Task: estimate the r²SCAN-D4//ωB97X-D3(BJ) result for gas-phase silyl group transfer between WF6 and Si2Cl6 producing W(SiCl3)F5 and SiCl3F (remark: not checked against measurements).
Answer: 298 K activation enthalpy for the singlet channel measured from the separated-reactant asymptote 238.5 kJ mol⁻¹

Q: What does ωB97M(2)//ωB97M-V give for the gas-phase reaction V(OtBu)4 → V(OH)(OtBu)3 + Me2C=CH2 (remark: not checked against measurements)?
A: The H_TS − H_reactants at 298 K, single step is 223.7 kJ mol⁻¹.

Task: estimate the PBE0-D3(BJ)//ωB97X-D3(BJ) result for the gas-phase abstraction Cu(acac)2 + H → Cu(CH3C(O)CHC(CH2)O)(acac) + H2 (acac: acetylacetonate) (remark: the same calculation in ωB97M-V missed its lab check on activation energies).
Answer: activation enthalpy at 298 K relative to the separated reactants on the triplet surface 15.0 kJ mol⁻¹

Q: What does PW6B95-D3(BJ)//ωB97X-D3(BJ) give for the gas-phase reaction WF6 + Si(NH2)(OSiH3)3 → W(NHSi(OSiH3)3)F5 + HF (second reactant: a molecular model of an amino group on oxide; surface modeled: silicon oxynitride) (remark: not checked against measurements)?
A: The 298 K activation enthalpy for the singlet channel measured from the separated-reactant asymptote is 83.1 kJ mol⁻¹.

Q: What does ωB97M-V//PBE0-D3(BJ) give for the gas-phase reaction GaMe2(NMe2) → GaHMe2 + MeN=CH2 (remark: not checked against measurements)?
A: The H_TS − H_reactants at 298 K, single step is 165.6 kJ mol⁻¹, the single-step barrier height in Gibbs free energy at 298 K and 1 bar is 166 kJ mol⁻¹, the single-step barrier height in Gibbs free energy at 500 K and 1 bar is 166 kJ mol⁻¹ and the single-step barrier height in Gibbs free energy at 700 K and 1 bar is 165 kJ mol⁻¹.

Task: estimate the r²SCAN-D4//PBE0-D3(BJ) result for the gas-phase reaction TeHEt → Te + C2H6 (remark: not checked against measurements; the products need a change of spin).
Answer: H_TS − H_reactants at 298 K, single step 154.3 kJ mol⁻¹

Task: estimate the RPBE//PBE0-D3(BJ) result for the gas-phase reaction CH3CH2CH2N(CH3)CH3 → HN(CH3)2 + CH3CHCH2 (remark: the same calculation in ωB97M-V missed its lab check on main-group barriers).
Answer: transition-state enthalpy relative to reactants at 298 K, one step 255.4 kJ mol⁻¹

Task: estimate the CCSD(T)//ωB97X-D3(BJ) result for gas-phase silyl group transfer between SiCl4 and SiHCl3 producing Si2Cl6 and HCl (remark: not checked against measurements).
Answer: 298 K activation enthalpy for the singlet channel measured from the separated-reactant asymptote 305.5 kJ mol⁻¹

Task: estimate the PBE0-D3(BJ)//ωB97X-D3(BJ) result for the formation of Co(CH2CHCH2)(SiH2Cl)Cl(CO)2 from Co(CH2CHCH2)(CO)2 and SiH2Cl2 by gas-phase oxidative addition (remark: the same calculation in ωB97M-V missed its lab check on activation energies).
Answer: 298 K activation enthalpy for the singlet channel measured from the separated-reactant asymptote 47.7 kJ mol⁻¹

Q: What does CCSD(T)//PBE0-D3(BJ) give for the gas-phase reaction CH3NHCH2CH2N(CH3)CH3 → CH3NHCHCH2 + HN(CH3)2 (remark: the same calculation in ωB97M-V missed its lab check on main-group barriers)?
A: The transition-state enthalpy relative to reactants at 298 K, one step is 260.1 kJ mol⁻¹.

Q: What does ωB97M(2)//PBE0-D3(BJ) give for the gas-phase reaction P(OMe)3 + H2O → P(OH)(OMe)2 + MeOH (remark: not checked against measurements; the barrier from the reactants' complex may be much higher)?
A: The Δ‡H (one step, 298 K, from separated reactants) is 156.7 kJ mol⁻¹.

Q: What does r²SCAN-D4//ωB97X-D3(BJ) give for the gas-phase reaction Al(CH3CH(CH3)O)(CH3)2 + Si(OCH3)(OSiH3)3 → Al(OSi(OSiH3)3)(CH3CH(CH3)O)(CH3) + C2H6 (second reactant: a molecular model of a methoxy group; surface modeled: silica) (remark: not checked against measurements)?
A: The 298 K activation enthalpy for the singlet channel measured from the separated-reactant asymptote is 120.2 kJ mol⁻¹.